{"compound": "HN(CH₃)₂ on η2-CuAl(001), Al/Cu termination, axes chosen so that b < c < a", "method": "detailed balance with unit sticking on optB88-vdW//rev-vdW-DF2", "remark": "the same calculation in rev-vdW-DF2 missed its lab check on binding energies", "log10 of the thermal desorption rate constant k_des in s⁻¹ at 200 °C": 2.5, "log10 of the thermal desorption rate constant k_des in s⁻¹ at 300 °C": 4.9, "log10 of the thermal desorption rate constant k_des in s⁻¹ at 400 °C": 6.6}
{"compound": "Mo(PhEt)2 adsorbed on Mo(111)", "system": "PhEt: ethylbenzene", "method": "detailed balance with unit sticking on optB88-vdW//rev-vdW-DF2", "remark": "the same calculation in rev-vdW-DF2 missed its lab check on binding energies; an adsorbate's ring lies on the surface, and has nearly left its metal; some starts fell apart, so it may be short-lived", "log10 of the thermal desorption rate constant k_des in s⁻¹ at 200 °C": -10.7, "log10 of the thermal desorption rate constant k_des in s⁻¹ at 300 °C": -5.7, "log10 of the thermal desorption rate constant k_des in s⁻¹ at 400 °C": -2.2}
{"compound": "BH2OC(CH3)(CHC(CH3)(O)) adsorbed on Ir(100)", "method": "detailed balance with unit sticking on r2SCAN+rVV10//rev-vdW-DF2", "remark": "the same calculation in rev-vdW-DF2 missed its lab check on binding energies; a bond is so stretched that an adsorbate may be little more than its pieces; a lower, chelated state may have been missed; some starts fell apart, so it may be short-lived", "log10 of the thermal desorption rate constant k_des in s⁻¹ at 200 °C": -12.7, "log10 of the thermal desorption rate constant k_des in s⁻¹ at 300 °C": -7.2, "log10 of the thermal desorption rate constant k_des in s⁻¹ at 400 °C": -3.3}
{"compound": "SiFI₃ adspecies on the Si termination of Mo₅Si₃(110)", "method": "detailed balance with unit sticking on rev-vdW-DF2", "remark": "this method missed its lab check on binding energies", "log10 of the thermal desorption rate constant k_des in s⁻¹ at 200 °C": 9.2, "log10 of the thermal desorption rate constant k_des in s⁻¹ at 300 °C": 10.5, "log10 of the thermal desorption rate constant k_des in s⁻¹ at 400 °C": 11.4}
{"compound": "adsorbed AlF₃ on Al/Ru-terminated RuAl(110)", "method": "detailed balance with unit sticking on optB88-vdW//rev-vdW-DF2", "remark": "the same calculation in rev-vdW-DF2 missed its lab check on binding energies", "log10 of the thermal desorption rate constant k_des in s⁻¹ at 200 °C": -1.1, "log10 of the thermal desorption rate constant k_des in s⁻¹ at 300 °C": 1.9, "log10 of the thermal desorption rate constant k_des in s⁻¹ at 400 °C": 4.0}
{"compound": "AlCp adsorbed on Al-terminated D023-ZrAl3(110)", "method": "detailed balance with unit sticking on rev-vdW-DF2", "remark": "this method missed its lab check on binding energies", "log10 of the thermal desorption rate constant k_des in s⁻¹ at 200 °C": -2.1, "log10 of the thermal desorption rate constant k_des in s⁻¹ at 300 °C": 1.0, "log10 of the thermal desorption rate constant k_des in s⁻¹ at 400 °C": 3.2}
{"compound": "Al(CH₃)₂Cl adspecies on the Al termination of NiAl(100)", "method": "detailed balance with unit sticking on RPBE//rev-vdW-DF2", "remark": "the same calculation in rev-vdW-DF2 missed its lab check on binding energies", "log10 of the thermal desorption rate constant k_des in s⁻¹ at 200 °C": 7.0, "log10 of the thermal desorption rate constant k_des in s⁻¹ at 300 °C": 8.8, "log10 of the thermal desorption rate constant k_des in s⁻¹ at 400 °C": 10.1}
{"compound": "CO on Si-terminated HfSi(210) (b < c < a setting)", "method": "detailed balance with unit sticking on RPBE//rev-vdW-DF2", "remark": "the same calculation in rev-vdW-DF2 missed its lab check on binding energies", "log10 of the thermal desorption rate constant k_des in s⁻¹ at 200 °C": 8.1, "log10 of the thermal desorption rate constant k_des in s⁻¹ at 300 °C": 9.6, "log10 of the thermal desorption rate constant k_des in s⁻¹ at 400 °C": 10.5}